| Crystal | Symmetry | System | Theory | Remark | Result |
|---|---|---|---|---|---|
| gas-phase ion-pair formation e⁻ + MoO2EtCl → Mo(O)EtCl⁺ + O⁻ + e⁻ | - | - | r2SCAN-D4//ωB97X-D3(BJ) | not checked against measurements | thermochemical threshold energy at 0 K 12.59 eV |
| InGaZnO4 | P2/m | Sn-on-Ga substitution adjacent to Zn on the Ga site, Ga and Zn ordered in rows, charge 0, atom: Sn with 5 O at 1.96 to 2.07 Å, part of the defect | r2SCAN ΔSCF | such values missed their lab check, which had only other elements | core-level Sn 3d binding-energy shift (relative to Sn on Ga's site at charge +1) -0.56 eV; initial-state part of the Sn 3d shift (relative to Sn on Ga's site at charge +1) -0.56 eV; final-state (screening) part of the Sn 3d shift (relative to Sn on Ga's site at charge +1) 0.00 eV |
| gas-phase dissociative ionization e⁻ + Si(nPr)F3 → Si(nPr)F2 + F⁺ + 2 e⁻ | - | - | r2SCAN-D4//ωB97X-D3(BJ) | not checked against measurements | thermochemical threshold energy at 0 K 24.41 eV |
| Cu2O(100) with 5.6 bridging OH per nm² (a model of copper's native oxide) | - | reaction O-H* + Ru(chd)(CO)3 → O-Ru(CO)3(chd·H)* (Ru(chd)(CO)3 = tricarbonyl(1,3-cyclohexadiene)ruthenium), 1.43 nm² cell, gas at 10 Pa | transition-state theory on optB88-vdW//r2SCAN+rVV10 | r2SCAN+rVV10 missed its lab check on sticking probabilities; a lower path may exist; with estimated vibrations | log10 of the rate constant of the reaction from the adsorbed state in s⁻¹ (250 °C) -1.3 |
| gaseous V(NEtMe)3⁺ | - | doublet, rearranged, cation of: tris(ethylmethylamido)vanadium | ωB97X-D3(BJ) | - | shortest V-N distance 1.789 Å |
| adsorbed SiH layer on the Si-terminated (021) surface of C49-phase TiSi2 (lattice constants a < c < b) | - | A = 1.36 nm² | rev-vdW-DF2 | not checked against measurements | mean formation energy per adsorbate (0.7 per nm², against SiH4(g) and H2(g)) -0.66 eV; mean formation energy per adsorbate (2.2 per nm², against SiH4(g) and H2(g)) -0.65 eV; mean formation energy per adsorbate (3.7 per nm², against SiH4(g) and H2(g)) -0.56 eV; mean formation energy per adsorbate (5.9 per nm², against SiH4(g) and H2(g)) -0.51 eV; mean formation energy per adsorbate (7.4 per nm², against SiH4(g) and H2(g)) -0.50 eV; mean formation energy per adsorbate (9.6 per nm², against SiH4(g) and H2(g)) -0.43 eV |
| the gas-phase dissociative ionization e⁻ + Mo(O)H → MoH + O⁺ + 2 e⁻ | - | - | PBE0-D3(BJ)//ωB97X-D3(BJ) | not checked against measurements | thermochemical threshold energy at 0 K 19.45 eV |
| EtCpH adsorbed on Si-terminated CoSi2(111) | - | EtCpH: 1-ethylcyclopentadiene | detailed balance with unit sticking on optB88-vdW//rev-vdW-DF2 | the same calculation in rev-vdW-DF2 missed its lab check on binding energies | log10 of the desorption rate constant in s⁻¹ (200 °C) 8.4; log10 of the desorption rate constant in s⁻¹ (300 °C) 10.3; log10 of the desorption rate constant in s⁻¹ (400 °C) 11.6 |